| crystal | symmetry | method | remark | top zone-centre optical mode [cm-1] |
|---|---|---|---|---|
| AgAuIn2O4 | P-6m2, #187 | r²SCAN | without LO-TO splitting | 659 |
| BiScIrO6 | P-31c, #163 | r²SCAN | without LO-TO splitting | 659 |
| HoBi | Fm-3m, #225 | r²SCAN+rVV10 | without LO-TO splitting | 119 |
| Zn2Sn3O8 | P63mc, #186 | r²SCAN | without LO-TO splitting | 671 |
| ScGe3 | Cmcm, #63 | r²SCAN | without LO-TO splitting | 261 |
| CoMoTeO6 | P21212, #18 | r²SCAN+U+rVV10 | without LO-TO splitting | 973 |
| NaCd4P3 | R-3m, #166 | r²SCAN | without LO-TO splitting | 271 |
| Sr4In2N | I41/amd, #141 | r²SCAN | has imaginary modes; without LO-TO splitting | 353 |
| ZrP2S6 | Fdd2, #43 | r²SCAN+rVV10 | without LO-TO splitting | 619 |
| Fe3Al2B2 | Cmmm | r²SCAN | without LO-TO splitting | 891 |
| CaCu2O4 | Pmna, #53 | r²SCAN | without LO-TO splitting | 708 |
| K5AuO2Te | P4/mmm, #123 | r²SCAN+rVV10 | without LO-TO splitting | 602 |
| FeC6N6H4 | P21/c, #14 | r²SCAN+rVV10 | without LO-TO splitting | 3098 |
| Hf3Ni4Sb4 | I-42m | r²SCAN | without LO-TO splitting | 237 |
| ThAu | Cmcm, #63 | r²SCAN | without LO-TO splitting | 119 |
| AgAlTeS | I212121, #24 | r²SCAN+rVV10 | has imaginary modes; without LO-TO splitting | 422 |